DFT results

Ag2FeS4Si (Fmm2); PBEsol+SOC; magnetic moment: 0.00 μB per atom